Simulation summary

ZnFe₂Cr (Cmmm, #65)
functional: DFT (r2SCAN)
enthalpy of formation: 0.16 eV per atom

C₃H₉AlCl₂OSi (P2₁/c, #14)
functional: r2SCAN+rVV10
enthalpy of formation: -0.78 eV per atom

InY₈Sb₃Te₄ (R3̄m, #166)
functional: r2SCAN+rVV10
enthalpy of formation: -1.42 eV per atom

CsAlBP2O8(OH) (P21/c)
functional: DFT (r2SCAN)
enthalpy of formation: -2.55 eV per atom

Ag₈Pd₃ (C2/m, #12)
functional: DFT (r2SCAN)
enthalpy of formation: -0.07 eV per atom

Bi₂Ti₆As (P6̄2m, #189)
functional: DFT (r2SCAN)
enthalpy of formation: -0.45 eV per atom

Mo₂Sc₅C₇ (Cmmm, #65)
functional: DFT (r2SCAN)
enthalpy of formation: -0.56 eV per atom

Sn3Ge2Te6 (R-3m)
functional: r2SCAN+rVV10
enthalpy of formation: -0.16 eV per atom